Simulation summary

According to r²SCAN, an O atom (bonded to 1 In, 1 Ga and 1 Zn; 2.96 Å from the defect) at an O vacancy holding one H (charge +1; as H on metal; the missing O was bonded to 2 In, 1 Ga and 1 Zn; nearest metals Zn at 2.1 Å, Ga at 2.2 Å, In at 2.6 Å, In at 2.7 Å and Ga at 3.3 Å) in low-density amorphous InGaZnO4 (4.75 g/cm³) (remark: not checked against measurements; a learned potential made the glass; without the cell's charged background, about 0.2 eV higher per unit of positive charge; with the core hole its sign may differ) has an O 1s binding energy shift in the initial-state approximation, relative to the O mean in the pristine film of -0.08 eV and an initial-state O 1s core-level shift (CLS) from the same atom's binding energy in the pristine structure of 0.07 eV.